rev-vdW-DF2 run on α-cristobalite SiO2(101) with 4.9 single silanols per nm², band of the O-H stretch of OH bonded to In (one mode per cell) at the reacting site after the step In-O-H* + HfCl4 → In-O-HfCl3* + HCl (earlier: InMe3 binds at O-H and loses Me as CH4, then H2O replaces the grafted group's Me with OH, releasing CH4 (twice)), 1.6 nm² cell (remark: such values missed their lab check in r2SCAN+rVV10; the product may have lower forms) finished: band position (harmonic approximation) = 3687 cm^-1